amorphous phase of In-Ga-Zn-O with 4:1:1 cation stoichiometry, 12 Ga atoms, non-defective cell, melt-quench realization 5 / LAK on r2SCAN geometries (remark: such values missed their lab check; a learned potential made the glass) / ⁷¹Ga C_Q magnitude averaged over all sites 14.2 MHz / mean gallium-71 quadrupolar coupling magnitude C_Q for the 7 atoms with 4 oxygen nearest neighbours 14.1 MHz / mean gallium-71 quadrupolar coupling magnitude C_Q for the 5 atoms with 5 oxygen nearest neighbours 14.4 MHz
a-Ga2O3, 72 Ga atoms, non-defective cell, melt-quench realization 8 / r2SCAN with semicore states (remark: such values missed their lab check; a learned potential made the glass) / ⁷¹Ga C_Q magnitude averaged over all sites 18.5 MHz / mean gallium-71 quadrupolar coupling magnitude C_Q for the 38 atoms with 4 oxygen nearest neighbours 18.9 MHz / mean gallium-71 quadrupolar coupling magnitude C_Q for the 28 atoms with 5 oxygen nearest neighbours 18.8 MHz / mean gallium-71 quadrupolar coupling magnitude C_Q for the 6 atoms with 6 oxygen nearest neighbours 14.1 MHz
amorphous phase of In-Ga-Zn-O with 1:3:2 cation stoichiometry, 36 Ga atoms, non-defective cell, melt-quench realization 8 / r2SCAN with semicore states (remark: such values missed their lab check; a learned potential made the glass) / ⁷¹Ga C_Q magnitude averaged over all sites 17.6 MHz / mean gallium-71 quadrupolar coupling magnitude C_Q for the 29 atoms with 4 oxygen nearest neighbours 18.5 MHz / mean gallium-71 quadrupolar coupling magnitude C_Q for the 7 atoms with 5 oxygen nearest neighbours 13.8 MHz
amorphous phase of In-Ga-Zn-O with 1:3:6 cation stoichiometry, 21 Ga atoms, non-defective cell, melt-quench realization 6 / LAK on r2SCAN geometries (remark: such values missed their lab check; a learned potential made the glass) / ⁷¹Ga C_Q magnitude averaged over all sites 18.5 MHz / mean gallium-71 quadrupolar coupling magnitude C_Q for the 19 atoms with 4 oxygen nearest neighbours 18.8 MHz
amorphous Ga-Zn oxide (Ga:Zn = 1:1), 36 Ga atoms, defect-free, quenched sample 8 / LAK on r2SCAN geometries (remark: such values missed their lab check; a learned potential made the glass) / ⁷¹Ga C_Q magnitude averaged over all sites 14.0 MHz / mean gallium-71 quadrupolar coupling magnitude C_Q for the 28 atoms with 4 oxygen nearest neighbours 13.8 MHz / mean gallium-71 quadrupolar coupling magnitude C_Q for the 8 atoms with 5 oxygen nearest neighbours 14.4 MHz